DFT results

* Nb6MoRu5 (#71): DFT (r2SCAN) unscreened plasma frequency 3.76 eV, √⟨v_F²⟩ 3.18 ×10⁵ m/s, ρ_0λ product 12.2 ×10⁻¹⁶ Ω m², lowest free-carrier plasma energy 3.23 eV, Drude plasma energy (maximum over directions) 4.15 eV, product of bulk resistivity and mean free path (ρ_0λ) along the optimal axis 10.8 ×10⁻¹⁶ Ω m²
* AgAl6 (#148): DFT (r2SCAN) unscreened plasma frequency 8.77 eV, √⟨v_F²⟩ 11.8 ×10⁵ m/s, ρ_0λ product 8.11 ×10⁻¹⁶ Ω m², lowest free-carrier plasma energy 8.71 eV, Drude plasma energy (maximum over directions) 8.88 eV, product of bulk resistivity and mean free path (ρ_0λ) along the optimal axis 7.85 ×10⁻¹⁶ Ω m²
* La5RhTe4 (#139): r2SCAN+rVV10 unscreened plasma frequency 2.81 eV, √⟨v_F²⟩ 4.18 ×10⁵ m/s, ρ_0λ product 28.7 ×10⁻¹⁶ Ω m², lowest free-carrier plasma energy 1.19 eV, Drude plasma energy (maximum over directions) 3.33 eV, product of bulk resistivity and mean free path (ρ_0λ) along the optimal axis 21.5 ×10⁻¹⁶ Ω m²
* PrNi4Cd (#216): DFT (r2SCAN) unscreened plasma frequency 3.16 eV, √⟨v_F²⟩ 3.59 ×10⁵ m/s, ρ_0λ product 18.4 ×10⁻¹⁶ Ω m², spin polarization of the current -30 %
* CoPd12Pt3 (P4/mmm): DFT (r2SCAN) unscreened plasma frequency 5.51 eV, √⟨v_F²⟩ 3.67 ×10⁵ m/s, ρ_0λ product 7.64 ×10⁻¹⁶ Ω m², lowest free-carrier plasma energy 5.23 eV, Drude plasma energy (maximum over directions) 5.65 eV, product of bulk resistivity and mean free path (ρ_0λ) along the optimal axis 7.28 ×10⁻¹⁶ Ω m²
* Y5MgAu4 (P4/mmm): DFT (r2SCAN) unscreened plasma frequency 4.47 eV, √⟨v_F²⟩ 5.46 ×10⁵ m/s, ρ_0λ product 14.2 ×10⁻¹⁶ Ω m², lowest free-carrier plasma energy 4.09 eV, Drude plasma energy (maximum over directions) 4.65 eV, product of bulk resistivity and mean free path (ρ_0λ) along the optimal axis 13.3 ×10⁻¹⁶ Ω m²
* V4W4Mo3 (C2/m): DFT (r2SCAN) unscreened plasma frequency 5.93 eV, √⟨v_F²⟩ 6.33 ×10⁵ m/s, ρ_0λ product 9.58 ×10⁻¹⁶ Ω m², lowest free-carrier plasma energy 5.25 eV, Drude plasma energy (maximum over directions) 6.90 eV, product of bulk resistivity and mean free path (ρ_0λ) along the optimal axis 7.35 ×10⁻¹⁶ Ω m²
* Pd12CuGa3 (#123): DFT (r2SCAN) unscreened plasma frequency 3.60 eV, √⟨v_F²⟩ 2.96 ×10⁵ m/s, ρ_0λ product 13.5 ×10⁻¹⁶ Ω m², lowest free-carrier plasma energy 3.21 eV, Drude plasma energy (maximum over directions) 3.78 eV, product of bulk resistivity and mean free path (ρ_0λ) along the optimal axis 12.3 ×10⁻¹⁶ Ω m²
* LaZn3Ga4 (#123): DFT (r2SCAN) unscreened plasma frequency 4.81 eV, √⟨v_F²⟩ 9.53 ×10⁵ m/s, ρ_0λ product 22.4 ×10⁻¹⁶ Ω m², lowest free-carrier plasma energy 3.34 eV, Drude plasma energy (maximum over directions) 5.40 eV, product of bulk resistivity and mean free path (ρ_0λ) along the optimal axis 18.7 ×10⁻¹⁶ Ω m²
* MnAu3Ga (#63): DFT (r2SCAN) unscreened plasma frequency 5.30 eV, √⟨v_F²⟩ 8.94 ×10⁵ m/s, ρ_0λ product 16.3 ×10⁻¹⁶ Ω m², lowest free-carrier plasma energy 2.79 eV, Drude plasma energy (maximum over directions) 6.21 eV, product of bulk resistivity and mean free path (ρ_0λ) along the optimal axis 11.7 ×10⁻¹⁶ Ω m²
* Sc3TeS (#11): DFT (r2SCAN) unscreened plasma frequency 2.23 eV, √⟨v_F²⟩ 2.50 ×10⁵ m/s, ρ_0λ product 25.8 ×10⁻¹⁶ Ω m², lowest free-carrier plasma energy 1.72 eV, Drude plasma energy (maximum over directions) 2.70 eV, product of bulk resistivity and mean free path (ρ_0λ) along the optimal axis 18.8 ×10⁻¹⁶ Ω m²
* Hf3Rh4Al (#123): DFT (r2SCAN) unscreened plasma frequency 4.89 eV, √⟨v_F²⟩ 5.08 ×10⁵ m/s, ρ_0λ product 10.8 ×10⁻¹⁶ Ω m², lowest free-carrier plasma energy 2.90 eV, Drude plasma energy (maximum over directions) 5.63 eV, product of bulk resistivity and mean free path (ρ_0λ) along the optimal axis 8.46 ×10⁻¹⁶ Ω m²
* BaAg4 (#69): DFT (r2SCAN) unscreened plasma frequency 4.13 eV, √⟨v_F²⟩ 8.60 ×10⁵ m/s, ρ_0λ product 25.7 ×10⁻¹⁶ Ω m², lowest free-carrier plasma energy 2.75 eV, Drude plasma energy (maximum over directions) 4.68 eV, product of bulk resistivity and mean free path (ρ_0λ) along the optimal axis 20.5 ×10⁻¹⁶ Ω m²
* Fe5Pt6Ge (#71): DFT (r2SCAN) unscreened plasma frequency 4.69 eV, √⟨v_F²⟩ 4.52 ×10⁵ m/s, ρ_0λ product 13.6 ×10⁻¹⁶ Ω m², lowest free-carrier plasma energy 4.25 eV, Drude plasma energy (maximum over directions) 5.43 eV, product of bulk resistivity and mean free path (ρ_0λ) along the optimal axis 11.5 ×10⁻¹⁶ Ω m²
* CaMgIn (#62): DFT (r2SCAN) unscreened plasma frequency 3.45 eV, √⟨v_F²⟩ 4.56 ×10⁵ m/s, ρ_0λ product 20.5 ×10⁻¹⁶ Ω m², lowest free-carrier plasma energy 3.14 eV, Drude plasma energy (maximum over directions) 3.94 eV, product of bulk resistivity and mean free path (ρ_0λ) along the optimal axis 16.3 ×10⁻¹⁶ Ω m²
* TaNb2S6 (#12): r2SCAN+rVV10 unscreened plasma frequency 2.80 eV, √⟨v_F²⟩ 3.87 ×10⁵ m/s, ρ_0λ product 25.9 ×10⁻¹⁶ Ω m², lowest free-carrier plasma energy 0.97 eV, Drude plasma energy (maximum over directions) 3.89 eV, product of bulk resistivity and mean free path (ρ_0λ) along the optimal axis 13.9 ×10⁻¹⁶ Ω m²
* Hf2W4Al3C3 (#15): DFT (r2SCAN) unscreened plasma frequency 2.16 eV, √⟨v_F²⟩ 2.43 ×10⁵ m/s, ρ_0λ product 27.7 ×10⁻¹⁶ Ω m², lowest free-carrier plasma energy 1.77 eV, Drude plasma energy (maximum over directions) 2.51 eV, product of bulk resistivity and mean free path (ρ_0λ) along the optimal axis 20.9 ×10⁻¹⁶ Ω m²
* ZrFe (#63): DFT (r2SCAN) unscreened plasma frequency 3.30 eV, √⟨v_F²⟩ 2.83 ×10⁵ m/s, ρ_0λ product 14.0 ×10⁻¹⁶ Ω m², lowest free-carrier plasma energy 2.01 eV, Drude plasma energy (maximum over directions) 4.43 eV, product of bulk resistivity and mean free path (ρ_0λ) along the optimal axis 8.23 ×10⁻¹⁶ Ω m²
* CaIrZnSn (#36): DFT (r2SCAN) unscreened plasma frequency 4.26 eV, √⟨v_F²⟩ 5.79 ×10⁵ m/s, ρ_0λ product 17.3 ×10⁻¹⁶ Ω m², lowest free-carrier plasma energy 2.54 eV, Drude plasma energy (maximum over directions) 5.08 eV, product of bulk resistivity and mean free path (ρ_0λ) along the optimal axis 13.5 ×10⁻¹⁶ Ω m²
* CrMnPtGa (F-43m): DFT (r2SCAN) unscreened plasma frequency 5.01 eV, √⟨v_F²⟩ 4.22 ×10⁵ m/s, ρ_0λ product 9.95 ×10⁻¹⁶ Ω m², spin polarization of the current 22 %
* BaSr2In4 (#71): DFT (r2SCAN) unscreened plasma frequency 3.57 eV, √⟨v_F²⟩ 5.84 ×10⁵ m/s, ρ_0λ product 24.0 ×10⁻¹⁶ Ω m², lowest free-carrier plasma energy 1.80 eV, Drude plasma energy (maximum over directions) 5.24 eV, product of bulk resistivity and mean free path (ρ_0λ) along the optimal axis 11.7 ×10⁻¹⁶ Ω m²
* Sr3MgCu3 (Cmcm): DFT (r2SCAN) unscreened plasma frequency 2.81 eV, √⟨v_F²⟩ 4.25 ×10⁵ m/s, ρ_0λ product 28.4 ×10⁻¹⁶ Ω m², lowest free-carrier plasma energy 2.38 eV, Drude plasma energy (maximum over directions) 3.09 eV, product of bulk resistivity and mean free path (ρ_0λ) along the optimal axis 24.5 ×10⁻¹⁶ Ω m²
* Ba2Ca3Ag4 (#14): DFT (r2SCAN) unscreened plasma frequency 2.19 eV, √⟨v_F²⟩ 3.23 ×10⁵ m/s, ρ_0λ product 35.1 ×10⁻¹⁶ Ω m², lowest free-carrier plasma energy 2.01 eV, Drude plasma energy (maximum over directions) 2.38 eV, product of bulk resistivity and mean free path (ρ_0λ) along the optimal axis 29.2 ×10⁻¹⁶ Ω m²
* Ca2Rh5ZnAs2 (#127): DFT (r2SCAN) unscreened plasma frequency 2.78 eV, √⟨v_F²⟩ 4.33 ×10⁵ m/s, ρ_0λ product 29.5 ×10⁻¹⁶ Ω m², lowest free-carrier plasma energy 1.60 eV, Drude plasma energy (maximum over directions) 4.25 eV, product of bulk resistivity and mean free path (ρ_0λ) along the optimal axis 13.6 ×10⁻¹⁶ Ω m²
* Ba6Ga5N (R-3c): DFT (r2SCAN) unscreened plasma frequency 0.98 eV, √⟨v_F²⟩ 1.55 ×10⁵ m/s, ρ_0λ product 88.2 ×10⁻¹⁶ Ω m², lowest free-carrier plasma energy 0.83 eV, Drude plasma energy (maximum over directions) 1.22 eV, product of bulk resistivity and mean free path (ρ_0λ) along the optimal axis 60.3 ×10⁻¹⁶ Ω m²
* Y3Se (R-3m): r2SCAN+rVV10 unscreened plasma frequency 2.00 eV, √⟨v_F²⟩ 2.51 ×10⁵ m/s, ρ_0λ product 33.6 ×10⁻¹⁶ Ω m², lowest free-carrier plasma energy 1.42 eV, Drude plasma energy (maximum over directions) 2.24 eV, product of bulk resistivity and mean free path (ρ_0λ) along the optimal axis 27.4 ×10⁻¹⁶ Ω m²
* BaCu5In (#119): DFT (r2SCAN) unscreened plasma frequency 4.32 eV, √⟨v_F²⟩ 6.30 ×10⁵ m/s, ρ_0λ product 17.8 ×10⁻¹⁶ Ω m², lowest free-carrier plasma energy 4.21 eV, Drude plasma energy (maximum over directions) 4.37 eV, product of bulk resistivity and mean free path (ρ_0λ) along the optimal axis 17.4 ×10⁻¹⁶ Ω m²
* La3Ge2Si2 (#12): DFT (r2SCAN) unscreened plasma frequency 2.99 eV, √⟨v_F²⟩ 5.06 ×10⁵ m/s, ρ_0λ product 30.2 ×10⁻¹⁶ Ω m², lowest free-carrier plasma energy 2.38 eV, Drude plasma energy (maximum over directions) 3.49 eV, product of bulk resistivity and mean free path (ρ_0λ) along the optimal axis 26.8 ×10⁻¹⁶ Ω m²
* MgZrSb2 (#164): r2SCAN+rVV10 unscreened plasma frequency 3.29 eV, √⟨v_F²⟩ 5.67 ×10⁵ m/s, ρ_0λ product 28.0 ×10⁻¹⁶ Ω m², lowest free-carrier plasma energy 2.33 eV, Drude plasma energy (maximum over directions) 3.68 eV, product of bulk resistivity and mean free path (ρ_0λ) along the optimal axis 22.4 ×10⁻¹⁶ Ω m²
* YPdSi2 (Cmcm): DFT (r2SCAN) unscreened plasma frequency 4.67 eV, √⟨v_F²⟩ 6.86 ×10⁵ m/s, ρ_0λ product 16.8 ×10⁻¹⁶ Ω m², lowest free-carrier plasma energy 3.76 eV, Drude plasma energy (maximum over directions) 5.28 eV, product of bulk resistivity and mean free path (ρ_0λ) along the optimal axis 13.2 ×10⁻¹⁶ Ω m²
* Hf2MoB2 (P4/mbm): DFT (r2SCAN) unscreened plasma frequency 4.79 eV, √⟨v_F²⟩ 5.07 ×10⁵ m/s, ρ_0λ product 11.4 ×10⁻¹⁶ Ω m², lowest free-carrier plasma energy 4.08 eV, Drude plasma energy (maximum over directions) 5.96 eV, product of bulk resistivity and mean free path (ρ_0λ) along the optimal axis 7.28 ×10⁻¹⁶ Ω m²
* Ca3Pd8Cu (#160): DFT (r2SCAN) unscreened plasma frequency 3.44 eV, √⟨v_F²⟩ 3.86 ×10⁵ m/s, ρ_0λ product 17.2 ×10⁻¹⁶ Ω m², lowest free-carrier plasma energy 3.09 eV, Drude plasma energy (maximum over directions) 3.60 eV, product of bulk resistivity and mean free path (ρ_0λ) along the optimal axis 16.1 ×10⁻¹⁶ Ω m²